Calculated properties

Within HSE, the BaPZn (110) surface in #12 (11.7 Å film) is found to have a calculated band gap of 0.6 eV. Within rev-vdW-DF2, the B$_{3}$GaN$_{3}$P (11$\bar{2}$0) surface in #156 (5.8 Å film) is found to have a calculated band gap of 1.0 eV. HfNZr in #10 was studied in HSE, where its calculated band gap equals 0.0 eV. Within HSE06+D3, a 2D sheet of ordered GaSe$_{0.5}$S$_{0.5}$ in #8 (2 layers) is found to have a calculated band gap of 2.8 eV.